Calculated properties

[AM05] monoclinic Si2SO3 in C2 (remark: doubtful: it includes the strain energy of another functional's geometry): energy of mixing from SiS2 and SiO2 in the I-42d structure = 62.96 meV/atom